Calculated properties

Crystal, Case, Method, Remark, Result
reaction RhO(EtCp)* → Rh(EtCp)* + O* on Rh(100), -, harmonic transition-state theory on rev-vdW-DF2, this method missed its lab check on barriers; a bond is so stretched that an adsorbate may be little more than its pieces, log10 of the forward rate constant in s⁻¹ (200 °C) 8.7; log10 of the forward rate constant in s⁻¹ (300 °C) 9.4; log10 of the forward rate constant in s⁻¹ (400 °C) 9.9
surface reaction CH3OH_ads → CH3O_ads + H_ads on Ru(10-15) with 5.9 × 10¹⁴ cm⁻² of preadsorbed C2H5, 1.35 nm² cell, harmonic transition-state theory on optB88-vdW//rev-vdW-DF2, the same calculation in rev-vdW-DF2 missed its lab check on clean surfaces' barriers; the layer has a lower arrangement that the search missed; the search may have missed a lower arrangement of the layer, log10 of the forward rate constant in s⁻¹ (200 °C) 8.5; log10 of the forward rate constant in s⁻¹ (300 °C) 9.2; log10 of the forward rate constant in s⁻¹ (400 °C) 9.8
the reaction Ir(acac)(CO)2* → Ir(acac)(CO)* + CO* on Ir(211) precovered with 2.2 Si per nm², "1.82 nm² cell, acac: acetylacetonate", harmonic transition-state theory on rev-vdW-DF2, "this method missed its lab check on clean surfaces' barriers; may be too fast, as any rise to the separated fragments isn't counted", log10 of the forward rate constant in s⁻¹ (200 °C) 12.3; log10 of the forward rate constant in s⁻¹ (300 °C) 12.5; log10 of the forward rate constant in s⁻¹ (400 °C) 12.7; log10 of the reaction probability per collision from the gas (300 °C) 0.0
Mo(PF3)6* → Mo(PF3)5* + PF3* on NH-precovered Mo(110) (6.8 NH/nm²), 1.75 nm² cell, harmonic transition-state theory on rev-vdW-DF2, "this method missed its lab check on clean surfaces' barriers; only an estimate, as no saddle converged; may be too fast, as any rise to the separated fragments isn't counted", "log10 of the forward rate constant in s⁻¹ (200 °C) 2.0; log10 of the forward rate constant in s⁻¹ (300 °C) 3.9; log10 of the forward rate constant in s⁻¹ (400 °C) 5.2; log10 of the reaction probability per collision from the gas (300 °C, if the layer doesn't block it) -9.9"